Sr$_2$SnSe$_4$ (space group Ama2); r2SCAN+rVV10; density 4.80 g/cm3; E$_{compound}$ − E$_{competing}$ phases 13 meV atom⁻¹; cohesive energy E$_c$ 4.14 eV atom⁻¹
LuRh$_2$In (space group Fm-3m); DFT (r2SCAN); density 11.89 g/cm3; E$_{compound}$ − E$_{competing}$ phases 8 meV atom⁻¹; cohesive energy E$_c$ 5.28 eV atom⁻¹; D(E$_F$) 0.22 per eV per atom
Ba2MgCd3 (space group R-3m); r2SCAN+rVV10; total magnetic moment per atom 0.0 μB per atom
MgB$_2$S$_4$ (space group I-4); DFT (r2SCAN); formation enthalpy -0.8 eV atom⁻¹